First-principles data

Ba3ZnO4 (Pnma); r2SCAN+rVV10; bulk modulus B0: 76 GPa
orthorhombic ZrBa₂O₃ (Immm); DFT-r2SCAN; bulk modulus B0: 83 GPa